Simulation summary

crystal  space group  theory  density [g/cm³]  mean distance to the nearest neighbour [Å]  lattice constant a [Å]  lattice constant b [Å]  mean distance from the Nb site to its 6 nearest neighbours [Å]
Mg3NbO4  Cmmm  DFT (r2SCAN)  4.867  2.094  6.205  8.731  2.236